## FePdP (100) (space group P4/nmm, no. 129), 7.2 Å film
GGA-PBEsol results
surface energy per unit area: 1.90 J/m2

## RbLi2AcBi2 (space group P-3m1), (11-20) surface, 7.3 Å film
r²SCAN results
surface energy per unit area: 0.58 J/m2

## ZnTiN2 (space group Pna21), (010) surface, 9.7 Å film
LDA results
remark: doubtful: it includes the strain energy of another functional's geometry
surface energy per unit area: 1.90 J/m2

## AgGaOS (001) (space group P21/c, no. 14), 8.7 Å film
LDA results
remark: doubtful: it includes the strain energy of another functional's geometry
surface energy per unit area: 0.63 J/m2

## LaNi2Zn5 (space group Immm), (010) surface, 10.8 Å film
BLYP results
remark: doubtful: it includes the strain energy of another functional's geometry
surface energy per unit area: 1.16 J/m2

## Au5Cu6Zn (001) (space group Immm, no. 71), 17.7 Å film
r²SCAN results
surface energy per unit area: 1.24 J/m2

## Cr2TeO6 (space group P42/mnm), (001) surface, 13.7 Å film
SevenNet-l3i5 (machine-learned potential) results
surface energy per unit area: 1.92 J/m2

## BaMg2As2 (100) (space group I4/mmm, no. 139), 12.9 Å film
GGA-PBEsol results
surface energy per unit area: 0.95 J/m2

## Pd7In3 (110) (space group C2/m, no. 12), 7.8 Å film
GGA-PBEsol results
surface energy per unit area: 1.62 J/m2

## MgOsO4 (010) (space group Cmmm, no. 65), 16.2 Å film
rev-vdW-DF2 results
remark: doubtful: it includes the strain energy of another functional's geometry
surface energy per unit area: 0.88 J/m2

## CrNi4 (101) (space group I4/m, no. 87), 8.7 Å film
MEAM (force field) results
surface energy per unit area: 2.12 J/m2

## Co2Pt2Ni3 (100) (space group C2/m, no. 12), 8.0 Å film
HSE results
remark: doubtful: it includes the strain energy of another functional's geometry
surface energy per unit area: 1.77 J/m2

## Nb5In2 (100) (space group C2/m, no. 12), 14.9 Å film
GAM results
remark: doubtful: it includes the strain energy of another functional's geometry
surface energy per unit area: 2.42 J/m2

## LaVO4 (001) (space group I41/a, no. 88), 14.8 Å film
LDA results
remark: doubtful: it includes the strain energy of another functional's geometry
surface energy per unit area: 0.83 J/m2

## TiNiSi (space group P-62m), (10-10) surface, 20.9 Å film
BEEF-vdW results
remark: doubtful: it includes the strain energy of another functional's geometry
surface energy per unit area: 2.64 J/m2

## CuGePSe (11-20) (space group R3m, no. 160), 9.6 Å film
r2SCAN+SOC results
remark: doubtful: it includes the strain energy of another functional's geometry
surface energy per unit area: 0.58 J/m2